* Hf₃VC₂As₂ (P3m1, no. 156): r²SCAN sizes of spin moments (with spin-orbit coupling, V) 0.81 μB